a shorted capacitor of polar (Pca21) Hf0.5Zr0.5O2 (111) between Ru(0001) electrodes, 6 cation planes thick, ordered alloy, hcp Ru strained to fit the film, abrupt single-domain model, polarization counted from cubic fluorite, with 1/2 O added for each outermost cation at its top interface, polarized toward the top interface by PBEsol with a finer k-mesh on r²SCAN+rVV10 geometries (remark: not checked against measurements; includes any change in the interface's reconstruction) => energy of the oxidized interface relative to the stoichiometric one (uncorrected, referenced to O2 at 0 K) -3.01 eV per O added
Al(111)/wz-Al0.67Sc0.33N(0001)/Al(111) heterostructure under short-circuit conditions, 8 cation planes thick, ordered alloy with zigzag chains of the rarer cation, fcc Al strained to fit the film, abrupt single-domain model, with 1/3 O added for each outermost cation at its top interface, polarized away from the top interface by r²SCAN+rVV10 (remark: not checked against measurements; an electrode reconstructed; an electrode reconstructed in the reference capacitor; includes any change in the interface's reconstruction) => energy of the oxidized interface relative to the stoichiometric one (uncorrected, referenced to O2 at 0 K) -4.74 eV per O added
a shorted capacitor of polar (Pca21) Hf0.5Zr0.5O2 (001) between Ti-ended TiN(111) electrodes, 8 cation planes thick, ordered alloy, rock-salt TiN strained to fit the film, abrupt single-domain model, polarization counted from cubic fluorite, with 1 O added for each outermost cation at its top interface, polarized away from the top interface by PBEsol on r²SCAN+rVV10 geometries (remark: not checked against measurements; the film became distorted at an interface; the reference film became distorted at an interface; includes any change in the interface's reconstruction) => energy of the oxidized interface relative to the stoichiometric one (uncorrected, referenced to O2 at 0 K) -4.82 eV per O added
shorted metal-ferroelectric-metal structure of Pca2_1 Hf0.5Zr0.5O2(001) with W(110) as top and bottom electrodes, abrupt-interface single-domain slab with 8 cation planes, ordered cation arrangement, film lattice imposed in plane on bcc W, zero of polarization at cubic fluorite, 1/2 O inserted at the top interface per topmost cation, P toward the top electrode by LDA on r²SCAN+rVV10 geometries (remark: not checked against measurements; includes any change in the interface's reconstruction) => energy of the oxidized interface relative to the stoichiometric one (uncorrected, referenced to O2 at 0 K) -4.50 eV per O added
shorted metal-ferroelectric-metal structure of Pca2_1 Hf0.5Zr0.5O2(001) with Mo(110) as top and bottom electrodes, 8 cation planes thick, ordered alloy, bcc Mo strained to fit the film, abrupt single-domain model, polarization counted from cubic fluorite, with 1 O added for each outermost cation at its top interface, polarized away from the top interface by r²SCAN+rVV10 (remark: not checked against measurements; includes any change in the interface's reconstruction) => energy of the oxidized interface relative to the stoichiometric one (uncorrected, referenced to O2 at 0 K) -4.04 eV per O added